Task: estimate the r2SCAN result for a (221̄)-oriented surface of monoclinic Al₃B₈CuMn₈ [P2/m].
Answer: surface energy per unit area 2.08 J/m²

Task: estimate the LDA result for a (32̄1̄2)-oriented surface of rhombohedral Bi₁₂FeRh₃ [R3̄] (nonmagnetic calculation).
Answer: surface energy per unit area 0.85 J/m²

Task: estimate the r2SCAN result for a (110)-oriented surface of full-Heusler AsCo₂Mn.
Answer: surface energy per unit area 1.59 J/m²

Q: What does r2SCAN+rVV10 give for a (120)-oriented surface of orthorhombic GeMnNiSiTi₂ [Pmn2₁]?
A: The surface energy per unit area is 2.05 J/m².

Q: What does r2SCAN give for a (100)-oriented surface of tetragonal FeGaMn₂ [P4/mmm]?
A: The surface energy per unit area is 1.74 J/m².

Q: What does r2SCAN give for the (111) surface of Mn2Ir [Cmmm]?
A: The surface energy per unit area is 2.32 J/m².

Task: estimate the r2SCAN result for a (001)-oriented surface of triclinic AsO₅V [P1] (remark: may be polar).
Answer: surface energy per unit area 0.60 J/m²

Q: What does r2SCAN give for the (20-21) surface of Zr3Co3GaSi2 [P-62m]?
A: The surface energy per unit area is 2.09 J/m².

Task: estimate the r2SCAN result for a (101)-oriented surface of tetragonal AlLiSe₂ [I4̄2d].
Answer: surface energy per unit area 0.55 J/m²

Task: estimate the r2SCAN result for the (10-10) surface of ScMgCBr [P63mc].
Answer: surface energy per unit area 0.82 J/m²

Task: estimate the r2SCAN+rVV10 result for a (201̄)-oriented surface of monoclinic C₃₆N₂S₅ [C2] (remark: may be polar).
Answer: surface energy per unit area 0.26 J/m²

Q: What does r2SCAN give for a (011)-oriented surface of triclinic As₂BaHg₂O₈ [P1̄]?
A: The surface energy per unit area is 0.35 J/m².

Q: What does r2SCAN give for a (301)-oriented surface of tetragonal CoPd₅Ti₂ [I4/mmm]?
A: The surface energy per unit area is 2.04 J/m².

Q: What does r2SCAN+rVV10 give for a (111)-oriented surface of tetragonal CaOPb₃Se₃ [P4/mmm] (remark: perhaps lowered by a distortion)?
A: The surface energy per unit area is 0.21 J/m².

Task: estimate the r2SCAN result for a (210)-oriented surface of cubic Mg₃S₄Zn [P4̄3m].
Answer: surface energy per unit area 0.87 J/m²

Q: What does r2SCAN give for the (01-13) surface of Hf2ZrTaFe8 [P3m1]?
A: The surface energy per unit area is 2.62 J/m².

Task: estimate the r2SCAN+rVV10 result for a (102̄)-oriented surface of monoclinic SeSnTe [P2₁/m].
Answer: surface energy per unit area 0.29 J/m²

Q: What does r2SCAN give for a (110)-oriented surface of tetragonal Fe₁₀Ga₄GeV₅ [I4/m]?
A: The surface energy per unit area is 2.33 J/m².

Q: What does r2SCAN give for a (303̄1)-oriented surface of hexagonal FeNi₇ [P6̄m2]?
A: The surface energy per unit area is 2.34 J/m².

Q: What does r2SCAN give for the (10-14) surface of Zr8CoPd8Pb7Bi [R3m]?
A: The surface energy per unit area is 1.38 J/m².

Q: What does r2SCAN give for the (021) surface of Ho2Rh3Ge5 [Ibam]?
A: The surface energy per unit area is 1.31 J/m².

Task: estimate the r2SCAN result for a (110)-oriented surface of cubic Co₇Zn [Fm3̄m].
Answer: surface energy per unit area 2.41 J/m²

Task: estimate the r2SCAN result for the (110) surface of Mg3VCoNi [F-43m].
Answer: surface energy per unit area 1.63 J/m²

Task: estimate the r2SCAN result for a (202̄1)-oriented surface of hexagonal CuMnP [P6̄2m].
Answer: surface energy per unit area 0.96 J/m²